Simulation summary

Formula	Space group	Functional	Height above the crystal of the lowest other structure that a search finds, as a learned potential, and not DFT, relaxes both [meV per atom]
Ta4RePt2	I4/mmm	a learned potential	90